formula	symmetry	system	method	result
Li₄ZnP₂	R3m, no. 160	-	r2SCAN+rVV10	computed bandgap energy 1.6 eV
NbGe2	P6222	(10-11) surface	r²SCAN	workfunction 4.6 eV
ordered Sn₀.₄Ge₀.₆Te	R3m, no. 160	-	r2SCAN+rVV10	ρ 6.25 g/cm³; signed distance to the hull of all other phases (positive above) 27 meV per atom; cohesive energy Ec 3.27 eV atom⁻¹
Tl₂GaSn(AsO₄)₃	P2₁3, no. 198	-	r²SCAN	ρ 6.25 g/cm³; signed distance to the hull of all other phases (positive above) 13 meV per atom; cohesive energy Ec 4.22 eV atom⁻¹
r-boron nitride	-	temperature: 300, bands: hse06, carriers: holes, doping: 19	perturbation theory (r2SCAN)	AMSET input high-frequency relative permittivity 3.9
PrNdTe₂	P6₃mc, no. 186	-	r2SCAN+rVV10	ratio of the second-largest to the largest principal plasma energy 1; solar absorptance αs (flat surface) 48 %; −ε1/ε2 at 800 nm 0.71; spectral reflectance at 800 nm 63 %; difference in reflectivity between polarization directions at a wavelength of 800 nm 10 points
MnCoNi₆	Fm-3m, no. 225	-	r²SCAN	magnetization M 1.2 μ_B/atom
V₃N	P6₃22, no. 182	-	r²SCAN	cell volume per atom 11 Å³/atom